First-principles data

At the GGA-PBEsol level, tetragonal NbPt3Al2 (101) (P4/mmm) (thickness t = 8.2 Å) shows an E_surf of 2.05 J/m^2.

According to r²SCAN, F substituting for O (site 3 of 4) in PdCuP2O7 (C2) (1 in 21) (remark: not the ground state) has a near-Fermi-level density of states (DOS, window half-width ≈ 0.4 eV) of 0.118 states/eV per atom, a spin polarisation near the Fermi level of -97.10 %, a net spin magnetic moment per cell of 2 μ_B and a maximum local spin moment of 0.616 μ_B.

According to HSE06+D3, an isolated sheet of rhombohedral Na2HfI6 (R-3) (1-layer) has an electron affinity of 3.76 eV.

At the HSE level, KB2PO6 (P-1) shows a unit cell dimension a of 4.542 Å, a cell length b of 4.542 Å, a unit-cell edge length c of 6.539 Å, a calculated density of 2.912 g/cc, a nearest-neighbor distance averaged over all atoms of 1.542 Å and a mean P–neighbor distance (6 nearest neighbors) of 1.697 Å.

According to HSE12s, orthorhombic Y2Ni2Ga (100) (Immm) (thickness t = 6.2 Å) has a calculated energy gap of 0.00 eV.

At the HSE level, an isolated sheet of VPt3S2Se6 shows a unit cell dimension a of 3.609 Å, a cell length b of 12.18 Å and a thickness d from the bottommost to the topmost atom of 3.124 Å.

At the HSE level, tetragonal LaIrGe2Si (I4mm) (remark: doubtful: it includes the strain energy of another functional's geometry) shows a formation enthalpy of -0.85 eV atom⁻¹.

At the GGA-PBEsol level, rhombohedral Ga2ScAlO6 (R3) shows a low-frequency dielectric constant of 15.8.